Compound, Space group, Case, Theory, Result
Al6WNbNi4, C2/m, -, DFT-r2SCAN, ΔHf -0.4 eV/atom
ZnMoO4, P2/c, "-4.5% biaxial strain in the (100) plane, other dimensions held", DFT-r2SCAN, minimum optical phonon frequency ω_min at the Γ point (imaginary modes negative) 124.1 cm-1